DFT results

[one-shot HSE06 on r²SCAN+rVV10 orbitals and geometries] slab model of the monoclinic Hf₀.₅Zr₀.₅O₂ (011) surface (P21/c, free-standing, 8 cation layers), Hf and Zr alternating plane by plane, 3 surface O swapped for 2 F apiece on each side of a cell of area 38 Å² (remark: this method missed its lab check; the k-mesh can miss a band edge): ionization energy (IE) from the bulk VBM to the mean vacuum level of the two faces = 10.48 eV